Calculated properties

Ti4CN3 (R-3m), dilute Mo solute / DFT-r2SCAN / Mo solution energy E_sol: 0.34 eV / enthalpy of solution of Mo at saturation: 0.74 eV / misfit volume of Mo: 0.8 Å3
Zr3HfN2 (P-3m1), single molybdenum impurity atom / DFT-r2SCAN / Mo solution energy E_sol: 1.40 eV / enthalpy of solution of Mo at saturation: 1.59 eV / misfit volume of Mo: -5.0 Å3